Simulation summary

A 2D sheet of chromium silicon telluride was studied in HSE06 (remark: doubtful: the step to a band edge, which was taken from another method's bands, may not hold here), where its electron affinity equals 4.23 eV.
Within PBE, BaCaSn$_{2}$O$_{6}$ (space group No. 225) is found to have a volume of 14.0 Å³ per atom.
CsRbPb$_{2}$Cl$_{3}$IBr$_{2}$ (space group No. 25) was studied in PBEsol, where its formation energy equals -1.40 eV per atom.
InGaNAs (space group No. 160) was studied in PBEsol, where its lattice constant a equals 3.616 Å, its lattice constant c equals 19.81 Å, its density equals 6.075 g/cm³, its mean distance to the nearest neighbour equals 2.238 Å and its shortest distance between two atoms equals 2.137 Å.